Crystal; Symmetry; System; Method; Remark; Result
anatase TiO2 with 2 In for Ti and 2 Sb for Ti in 8 formula units; -; lowest arrangement found, stress-free, space group P2221, the ideal anatase cell's axes a ≤ b; DFT (LDA); the same calculation in PBEsol on the r2SCAN+rVV10 structure missed its lab check; "optical relative permittivity parallel to a 5.07; high-frequency dielectric constant along b 5.07; electronic (ion-clamped) permittivity along c 5.07"
alpha-quartz SiO2; P3221; point defect Li_{Si}, under the most favourable growth conditions for the dopant, Δμ_Li = -3.14 eV and Δμ_Si = -6.86 eV relative to the elemental phases; r2SCAN with HSE06 band edges; not checked against measurements; defect formation energy of the 0 charge state for EF at the valence band edge 7.13 eV